Computed values

CoSi2 (Fm-3m), free-standing 1.23 nm thick (111) film, 12 atomic layers, both faces Si-terminated and cut 0.77 Å above the next Co layer, with 8.2 N atoms/nm² adsorbed in an ordered layer on the top face, 300 K, current along [10-1], by projection on atomic spheres / DFT (r2SCAN) (remark: the adsorbed layer is unstable against desorbing as molecules) / ballistic conductance projected onto layer 12 from the top (Si), normalised to the total 4.5 %
Ta (Im-3m), free-standing 1.82 nm thick (100) film, 11 atomic layers, 300 K, current along [001], by projection on atomic spheres / DFT (r2SCAN) / fraction of the ballistic conductance carried by layer 1 from the top 7.8 % / fraction of the ballistic conductance carried by layer 2 from the top 6.4 % / fraction of the ballistic conductance carried by layer 3 from the top 8.2 % / fraction of the ballistic conductance carried by layer 4 from the top 10.7 % / fraction of the ballistic conductance carried by layer 5 from the top 11.4 % / fraction of the ballistic conductance carried by layer 6 from the top 11.2 %
TaN (P-6m2), free-standing 1.88 nm thick (0001) film, 13 atomic layers, both faces Ta-terminated, 300 K, current along [11-20], by projection on atomic spheres / DFT (r2SCAN) (remark: magnetic here, unlike the bulk, perhaps spuriously; functionals differ widely on its moments; another spin state competes) / ballistic conductance projected onto layer 7 from the top (Ta), normalised to the total 2.0 %
NiSi (Pnma), free-standing 1.17 nm thick (010) film, 7 atomic layers, with 3.5 O atoms/nm² adsorbed in an ordered layer on the top face, 300 K, current along [100], by projection on atomic spheres / DFT (r2SCAN) / ballistic conductance projected onto the O adsorbate, normalized to the total 1.1 % / fraction of the ballistic conductance carried by layer 1 from the top (Ni/Si) 14.1 % / fraction of the ballistic conductance carried by layer 2 from the top (Ni/Si) 13.0 % / fraction of the ballistic conductance carried by layer 3 from the top (Ni/Si) 13.1 % / fraction of the ballistic conductance carried by layer 4 from the top (Ni/Si) 13.0 % / fraction of the ballistic conductance carried by layer 5 from the top (Ni/Si) 12.9 %
Ir (Fm-3m), free-standing 0.89 nm thick (111) film, 4 atomic layers, 300 K, current along [10-1], by projection on atomic spheres / DFT (r2SCAN) / fraction of the ballistic conductance carried by layer 1 from the top 27.4 % / fraction of the ballistic conductance carried by layer 2 from the top 22.6 %
TaAs (I41md), free-standing 1.28 nm diameter [110] nanowire, 36 atoms per repeat, as Ta18As18, 300 K, current along the wire, by projection on atomic spheres / DFT (r2SCAN) (remark: partly reconstructed from the ideal cut; the k-mesh may miscount a channel) / ballistic conductance fraction at undercoordinated sites 65.0 %
cubic Rh (Fm-3m), suspended 0.83 nm diameter [100]-oriented nanowire, 15 atoms/cell, 300 K, I ∥ wire axis, site-projected within atomic spheres / DFT (r2SCAN) (remark: magnetic here, unlike the bulk, perhaps spuriously; functionals differ widely on its moments; a lower magnetic state may have been missed) / ballistic conductance fraction at undercoordinated sites 81.0 %
hexagonal Ru (P6$_3$/mmc), free-standing (10-10) nanofilm (thickness 3.05 nm), film of 26 atomic layers, two Ru-terminated surfaces cut 0.78 Å above the underlying layer, conduction along [1-210] at 300 K, site-projected using atomic spheres / DFT (r2SCAN) (remark: magnetic here, unlike the bulk, perhaps spuriously; functionals differ widely on its moments) / fraction of the ballistic conductance carried by layer 13 from the top 3.4 % / fraction of the ballistic conductance carried by layer 14 from the top 3.4 % / fraction of the ballistic conductance carried by layer 15 from the top 3.6 % / fraction of the ballistic conductance carried by layer 16 from the top 3.7 % / fraction of the ballistic conductance carried by layer 17 from the top 3.5 % / fraction of the ballistic conductance carried by layer 18 from the top 3.5 %
hexagonal MoP (P-6m2), free-standing (0001) nanofilm (thickness 1.75 nm), 11 atomic layers, Mo-terminated on both sides, T = 300 K, transport along [11-20], projected onto atomic spheres / DFT (r2SCAN) / ballistic conductance projected onto layer 1 from the top (Mo), normalised to the total 17.2 % / ballistic conductance projected onto layer 2 from the top (P), normalised to the total 0.7 % / ballistic conductance projected onto layer 3 from the top (Mo), normalised to the total 17.9 % / ballistic conductance projected onto layer 4 from the top (P), normalised to the total 1.0 % / ballistic conductance projected onto layer 5 from the top (Mo), normalised to the total 12.8 % / ballistic conductance projected onto layer 6 from the top (P), normalised to the total 1.1 %
cubic NiAl (Pm-3m), free-standing (111) nanofilm (thickness 0.74 nm), 9 atomic layers thick, Al-terminated top and bottom, top side covered with 7.1 ordered O adatoms per nm², current in the [10-1] direction at 300 K, site-projected within atomic spheres / DFT (r2SCAN) / ballistic conductance projected onto layer 6 from the top (Ni), normalised to the total 25.6 % / ballistic conductance projected onto layer 7 from the top (Al), normalised to the total 2.8 % / ballistic conductance projected onto layer 8 from the top (Ni), normalised to the total 19.3 % / ballistic conductance projected onto layer 9 from the top (Al), normalised to the total 3.4 %
tetragonal MoSi$_2$ (I4/mmm), suspended 1.28 nm diameter [001]-oriented nanowire, wire stoichiometry Mo$_{25}$Si$_{50}$, 75-atom 1D unit cell, axial current, 300 K, resolved by projection on spheres around the atoms / DFT (r2SCAN) (remark: magnetic here, unlike the bulk, perhaps spuriously; functionals differ widely on its moments; its moments gain little, and may vanish with more k-points; the k-mesh may miscount a channel) / ballistic conductance fraction at undercoordinated sites 90.0 %
WSi2 (I4/mmm), free-standing 2.97 nm thick (101) film, 30 atomic layers, both faces Si-terminated and cut 0.99 Å above the next W layer, 300 K, current along [010], by projection on atomic spheres / DFT (r2SCAN) / ballistic conductance projected onto layer 13 from the top (Si), normalised to the total 0.3 % / ballistic conductance projected onto layer 14 from the top (W), normalised to the total 3.7 % / ballistic conductance projected onto layer 15 from the top (Si), normalised to the total 0.3 %
tetragonal TiAl (P4/mmm), suspended 0.76 nm diameter [110]-oriented nanowire, indices of the four-atom cell, 8 atoms per repeat, as Al4Ti4, 300 K, current along the wire, by projection on atomic spheres / DFT (r2SCAN) (remark: magnetic here, unlike the bulk, perhaps spuriously) / ballistic conductance fraction at undercoordinated sites 98.0 %
cubic Mo (Im-3m), free-standing (111) nanofilm (thickness 1.37 nm), 15 monolayers, 300 K, transport along [10-1], projected onto atomic spheres / DFT (r2SCAN) / fraction of the ballistic conductance carried by layer 7 from the top 5.2 % / fraction of the ballistic conductance carried by layer 8 from the top 6.8 %
cubic Al (Fm-3m), free-standing (111) nanofilm (thickness 0.69 nm), 3 layers of atoms, upper face decorated with ordered fluorine adatoms (7.3 nm⁻²), J ∥ [10-1], T = 300 K, decomposed by projected weight in spheres around the atoms / DFT (r2SCAN) (remark: partly reconstructed from the ideal cut) / ballistic conductance projected onto the F adsorbate, normalized to the total 4.7 % / fraction of the ballistic conductance carried by layer 1 from the top 27.9 % / fraction of the ballistic conductance carried by layer 2 from the top 33.4 % / fraction of the ballistic conductance carried by layer 3 from the top 33.9 %
cubic RuAl (Pm-3m), free-standing (110) nanofilm (thickness 0.63 nm), 3 layers of atoms, upper face decorated with ordered hydrogen adatoms (7.9 nm⁻²), J ∥ [001], T = 300 K, decomposed by projected weight in spheres around the atoms / DFT (r2SCAN) (remark: magnetic here, unlike the bulk, perhaps spuriously; functionals differ widely on its moments) / ballistic conductance projected onto the H adsorbate, normalized to the total 0.5 % / fraction of the ballistic conductance carried by layer 1 from the top (Al/Ru) 34.2 % / fraction of the ballistic conductance carried by layer 2 from the top (Al/Ru) 29.2 % / fraction of the ballistic conductance carried by layer 3 from the top (Al/Ru) 36.1 %